Simulation summary

Task: estimate the DFT-LDA result for rutile TiO2 with 2 N for O and 1 O vacancy in 16 formula units (lowest arrangement found, stress-free, space group Cm, the ideal rutile cell's axes a ≤ b) (remark: not checked against measurements; undoped rutile TiO2 comes out much too soft; includes local shifts around the defects).
Answer: mean polar displacement of Ti along a 0.019 Å, mean polar displacement of Ti along b 0.019 Å and mean polar displacement of Ti along c 0.021 Å

Task: estimate the r2SCAN+rVV10 result for a rutile cell of 12 TiO2 formula units with 1 Ti replaced with Ca and 1 O atom removed (lowest-energy configuration found, zero stress, space group Pm, axes of the ideal rutile cell with a ≤ b) (remark: not checked against measurements; the rutile cell is partly reconstructed; the rutile cell can't hold a distortion that may lower it; functionals disagree on whether it's polar; undoped rutile TiO2 comes out much too soft; includes local shifts around the defects).
Answer: mean polar displacement of Ti along a 0.002 Å, mean polar displacement of Ti along b 0.002 Å and mean polar displacement of Ti along c 0.063 Å

Task: estimate the DFT-LDA result for rutile-structured TiO2 with 2 gallium substituted for titanium and 2 interstitially incorporated lithium per 8 formula units (minimum-energy configuration among those examined, no residual stress, sp. gr. C2, rutile parent-cell axes (a ≤ b)) (remark: not checked against measurements; functionals give different forms of the rutile cell; undoped rutile TiO2 comes out much too soft; includes local shifts around the defects).
Answer: mean polar displacement of Ti along a 0.000 Å, mean polar displacement of Ti along b 0.000 Å, mean polar displacement of Ti along c 0.038 Å and ionic polarization from formal charges 4.5 μC/cm²

Task: estimate the GGA-PBEsol result for rutile TiO2 with 3 Ce for Ti in 8 formula units (one quasi-random cell, stress-free, space group C2, the ideal rutile cell's axes a ≤ b) (remark: not checked against measurements; undoped rutile TiO2 comes out much too soft; includes local shifts around the defects).
Answer: mean polar displacement of Ti along a 0.176 Å, mean polar displacement of Ti along b 0.176 Å and mean polar displacement of Ti along c 0.000 Å

Q: What does DFT-LDA give for (Al, H) co-doped anatase TiO2 (1 Al_Ti + 1 H_i in 8 f.u.) (relaxed to zero stress, lowest-energy configuration sampled, SG P1, axes as in ideal anatase, a ≤ b) (remark: not checked against measurements; includes local shifts around the defects)?
A: The mean polar displacement of Ti along a is 0.019 Å, the mean polar displacement of Ti along b is 0.015 Å, the mean polar displacement of Ti along c is 0.030 Å and the ionic polarization from formal charges is 4.6 μC/cm².

Task: estimate the GGA-PBEsol result for a rutile cell of 8 TiO2 formula units with 2 Ti replaced with Al and 1 O atom removed (coherent (110) epitaxy on IrO2, most stable of the configurations tested, Cm, axes in the ideal rutile setting with a ≤ b) (remark: not checked against measurements; undoped rutile TiO2 comes out much too soft; includes local shifts around the defects).
Answer: mean polar displacement of Ti along a 0.035 Å, mean polar displacement of Ti along b 0.035 Å and mean polar displacement of Ti along c 0.157 Å

Task: estimate the r2SCAN+rVV10 result for perovskite SrTiO3 with 1 Ba for Sr in 4 formula units ((001) film at -2% biaxial strain, space group Cmm2, pseudocubic axes a ≤ b) (remark: not checked against measurements; for one orientation of the dopants; its symmetry isn't settled; omits the quantum motion that keeps real SrTiO3 non-polar; includes local shifts around the defects).
Answer: mean polar displacement of Ti along a 0.000 Å, mean polar displacement of Ti along b 0.000 Å and mean polar displacement of Ti along c 0.151 Å

Q: What does r2SCAN+rVV10 give for RP-structured Ca3Ti2O7 ((001) film at 0% biaxial strain, space group Cmc21, the ideal Ruddlesden-Popper cell's axes a ≤ b) (remark: not checked against measurements)?
A: The mean polar displacement of Ti along a is 0.035 Å, the mean polar displacement of Ti along b is 0.035 Å and the mean polar displacement of Ti along c is 0.000 Å.

Q: What does r2SCAN+rVV10 give for perovskite SrTiO3:C (1 C_Ti per 8 f.u.) (stress-free, space group P1, pseudocubic axes a ≤ b ≤ c) (remark: not checked against measurements; omits the quantum motion that keeps real SrTiO3 non-polar; includes local shifts around the defects)?
A: The mean polar displacement of Ti along a is 0.068 Å, the mean polar displacement of Ti along b is 0.065 Å and the mean polar displacement of Ti along c is 0.080 Å.

Q: What does r2SCAN+rVV10 give for perovskite CaTiO3 with 2 Hf for Ti in 8 formula units (one quasi-random cell, stress-free, space group P21, pseudocubic axes a ≤ b ≤ c) (remark: not checked against measurements; includes local shifts around the defects)?
A: The mean polar displacement of Ti along a is 0.000 Å, the mean polar displacement of Ti along b is 0.000 Å, the mean polar displacement of Ti along c is 0.005 Å and the ionic polarization from formal charges is 0.2 μC/cm².

Task: estimate the r2SCAN+rVV10 result for perovskite SrTiO3:Ba (3 Ba_Sr per 4 f.u.) (lowest arrangement found, (001) film clamped to the lattice of SrRuO3, space group P4mm, pseudocubic axes a ≤ b) (remark: not checked against measurements; for one orientation of the dopants; omits the quantum motion that keeps real SrTiO3 non-polar; includes local shifts around the defects).
Answer: mean polar displacement of Ti along a 0.000 Å, mean polar displacement of Ti along b 0.000 Å and mean polar displacement of Ti along c 0.173 Å

Q: What does GGA-PBEsol give for rutile-structured TiO2 with 1 calcium substituted for titanium and 2 interstitially incorporated hydrogen per 8 formula units (lowest-energy configuration found, relaxed to zero stress, space group Cm, parent rutile axes with a ≤ b) (remark: not checked against measurements; undoped rutile TiO2 comes out much too soft; includes local shifts around the defects)?
A: The mean polar displacement of Ti along a is 0.041 Å, the mean polar displacement of Ti along b is 0.015 Å, the mean polar displacement of Ti along c is 0.000 Å and the ionic polarization from formal charges is 7.6 μC/cm².

Q: What does r2SCAN+rVV10 give for a rutile cell of 8 TiO2 formula units with 2 Ti replaced with Sc and 1 O atom removed (lowest arrangement found, (110) film clamped to the lattice of RuO2, space group Imm2, the ideal rutile cell's axes a ≤ b) (remark: not checked against measurements; for one orientation of the dopants; undoped rutile TiO2 comes out much too soft; includes local shifts around the defects)?
A: The mean polar displacement of Ti along a is 0.073 Å, the mean polar displacement of Ti along b is 0.073 Å, the mean polar displacement of Ti along c is 0.000 Å and the ionic polarization from formal charges is 12.0 μC/cm².

Q: What does DFT-LDA give for a (100) superlattice of rutile TiO2 and ZrO2 (2 and 1 cation planes in turn, stress-free, space group Pnn2, the ideal rutile cell's axes) (remark: not checked against measurements; the rutile cell can't hold a distortion that may lower it; undoped rutile TiO2 comes out much too soft)?
A: The mean polar displacement of Ti along a is 0.000 Å, the mean polar displacement of Ti along b is 0.000 Å and the mean polar displacement of Ti along c is 0.144 Å.

Task: estimate the GGA-PBEsol result for rutile-type TiO2 with 1 Zr substituted for Ti per 8 formula units (film orientation: (001), biaxial strain: +2%, SG: P1, axes: ideal rutile cell, a ≤ b) (remark: not checked against measurements; functionals disagree on how polar it is; undoped rutile TiO2 comes out much too soft; includes local shifts around the defects).
Answer: mean polar displacement of Ti along a 0.041 Å, mean polar displacement of Ti along b 0.013 Å and mean polar displacement of Ti along c 0.001 Å

Q: What does GGA-PBEsol give for a SrTiO3/CaTiO3 superlattice (perovskite structure, (111) orientation) (3 and 1 cation planes in turn, stress-free, space group R3, pseudocubic axes a ≤ b ≤ c) (remark: not checked against measurements; functionals disagree on how polar it is; omits the quantum motion that keeps real SrTiO3 non-polar)?
A: The mean polar displacement of Ti along a is 0.069 Å, the mean polar displacement of Ti along b is 0.070 Å and the mean polar displacement of Ti along c is 0.069 Å.

Task: estimate the GGA-PBEsol result for rutile-structured TiO2 with 2 indium substituted for titanium and 2 interstitially incorporated lithium per 8 formula units (minimum-energy configuration among those examined, no residual stress, sp. gr. C2, rutile parent-cell axes (a ≤ b)) (remark: not checked against measurements; undoped rutile TiO2 comes out much too soft; includes local shifts around the defects).
Answer: mean polar displacement of Ti along a 0.000 Å, mean polar displacement of Ti along b 0.000 Å and mean polar displacement of Ti along c 0.017 Å

Q: What does GGA-PBEsol give for perovskite CaTiO3:Sn (6 Sn_Ti per 8 f.u.) (single stress-free SQS cell, P21, axes apc ≤ bpc ≤ cpc) (remark: not checked against measurements; includes local shifts around the defects)?
A: The mean polar displacement of Ti along a is 0.000 Å, the mean polar displacement of Ti along b is 0.106 Å, the mean polar displacement of Ti along c is 0.000 Å and the ionic polarization from formal charges is 5.1 μC/cm².

Q: What does GGA-PBEsol give for Sn-alloyed anatase TiO2 with 1 Sn on the Ti sublattice per 8 formula units ((101) film at +2% biaxial strain, space group Cm, the ideal anatase cell's axes) (remark: not checked against measurements; includes local shifts around the defects)?
A: The mean polar displacement of Ti along a is 0.005 Å, the mean polar displacement of Ti along b is 0.000 Å, the mean polar displacement of Ti along c is 0.005 Å and the ionic polarization from formal charges is 1.1 μC/cm².

Task: estimate the GGA-PBEsol result for rutile-structured TiO2 with 1 strontium substituted for titanium and 2 interstitially incorporated hydrogen per 8 formula units (lowest-energy configuration found, relaxed to zero stress, space group Cm, parent rutile axes with a ≤ b) (remark: not checked against measurements; the rutile cell is partly reconstructed; functionals disagree on how polar it is; undoped rutile TiO2 comes out much too soft; includes local shifts around the defects).
Answer: mean polar displacement of Ti along a 0.007 Å, mean polar displacement of Ti along b 0.024 Å, mean polar displacement of Ti along c 0.000 Å and ionic polarization from formal charges 4.5 μC/cm²

Task: estimate the r2SCAN+rVV10 result for a rutile cell of 16 TiO2 formula units with 2 Ti replaced with Al and 1 O atom removed (most stable candidate in the search, (101) layer of P1 symmetry locked in plane to the SnO2 lattice, rutile prototype axes) (remark: not checked against measurements; the rutile cell can't hold a distortion that may lower it; for one orientation of the dopants; undoped rutile TiO2 comes out much too soft; includes local shifts around the defects).
Answer: mean polar displacement of Ti along a 0.014 Å, mean polar displacement of Ti along b 0.020 Å, mean polar displacement of Ti along c 0.061 Å and ionic polarization from formal charges 11.5 μC/cm²

Task: estimate the GGA-PBEsol result for a rutile (001) TiO2/GeO2 SL (unstressed stack of alternating 3- and 1-cation-plane slabs, Amm2 space group, ideal rutile coordinate system with b ≥ a) (remark: not checked against measurements; undoped rutile TiO2 comes out much too soft).
Answer: mean polar displacement of Ti along a 0.078 Å, mean polar displacement of Ti along b 0.078 Å and mean polar displacement of Ti along c 0.000 Å

Q: What does DFT-LDA give for anatase TiO2 co-doped with 1 Ba and 2 Ta on Ti sites per 8 formula units (relaxed to zero stress, lowest-energy configuration sampled, SG P2, axes as in ideal anatase, a ≤ b) (remark: not checked against measurements; includes local shifts around the defects)?
A: The mean polar displacement of Ti along a is 0.018 Å, the mean polar displacement of Ti along b is 0.018 Å, the mean polar displacement of Ti along c is 0.000 Å and the ionic polarization from formal charges is 6.1 μC/cm².

Task: estimate the DFT-LDA result for Mg-substituted SrTiO3 perovskite (1 Mg replacing Ti, 1 O vacancy, 4-f.u. cell) (most stable of the arrangements considered, mechanically free, symmetry Pm, pseudocubic a, b, c from shortest to longest) (remark: not checked against measurements; omits the quantum motion that keeps real SrTiO3 non-polar; includes local shifts around the defects).
Answer: mean polar displacement of Ti along a 0.012 Å, mean polar displacement of Ti along b 0.000 Å and mean polar displacement of Ti along c 0.090 Å